First-principles data

Q: What does r²SCAN+rVV10 give for an α-In2Se3-type monolayer of Al2Se3 at the transition state of uniform reversal with its dipole like the polar form's (the polar form is taken with its fourfold metal below and sixfold above, in an applied vertical field D/ε0, positive upward, atoms held fixed) (remark: not checked against measurements)?
A: The energy relative to its polar form at -2 V/nm is 171.36 meV per 5-atom cell, the energy relative to its polar form at -1 V/nm is 158.09 meV per 5-atom cell, the energy relative to its polar form at -0.4 V/nm is 150.18 meV per 5-atom cell, the energy relative to its polar form at 0 V/nm is 144.93 meV per 5-atom cell, the energy relative to its polar form at 0.4 V/nm is 139.70 meV per 5-atom cell and the energy relative to its polar form at 1 V/nm is 131.88 meV per 5-atom cell.